Computed values

a constant relaxation time in r²SCAN gives As2 Ba2 Zn1 (Ibam, #72) (temperature: 300, doping: 20) a S (n-type, 10²⁰ cm⁻³, 300 K, constant τ) of -103 μV/K and a thermopower at 300 K for hole doping of 10²⁰ cm⁻³ within the constant scattering time approximation of 252 μV/K.
a constant relaxation time in r²SCAN predicts that K2CuAlP2 (P42/m) (temperature: 300, doping: 20) has a S (n-type, 10²⁰ cm⁻³, 300 K, constant τ) of -139 μV/K and a thermopower at 300 K for hole doping of 10²⁰ cm⁻³ within the constant scattering time approximation of 191 μV/K.
a constant relaxation time in r²SCAN with spin-orbit coupling predicts that Bi1 Cs1 In1 Sb1 (C2/m, #12) (temperature: 300, doping: 20) has a S (n-type, 10²⁰ cm⁻³, 300 K, constant τ) of -117 μV/K and a thermopower at 300 K for hole doping of 10²⁰ cm⁻³ within the constant scattering time approximation of 105 μV/K.
a constant relaxation time in r²SCAN gives FeSi-type OsSi (temperature: 300, doping: 20) a S (n-type, 10²⁰ cm⁻³, 300 K, constant τ) of -381 μV/K and a thermopower at 300 K for hole doping of 10²⁰ cm⁻³ within the constant scattering time approximation of 264 μV/K.
a constant relaxation time in r²SCAN with spin-orbit coupling gives Ba1 Ca1 Sn1 (Pnma, #62) (temperature: 300, doping: 20) a S (n-type, 10²⁰ cm⁻³, 300 K, constant τ) of -59 μV/K and a thermopower at 300 K for hole doping of 10²⁰ cm⁻³ within the constant scattering time approximation of 172 μV/K.
a constant relaxation time in r²SCAN with spin-orbit coupling gives Ga1 Li1 Pd1 Ti1 (F-43m, #216) (temperature: 300, doping: 20) a S (n-type, 10²⁰ cm⁻³, 300 K, constant τ) of -309 μV/K and a thermopower at 300 K for hole doping of 10²⁰ cm⁻³ within the constant scattering time approximation of 321 μV/K.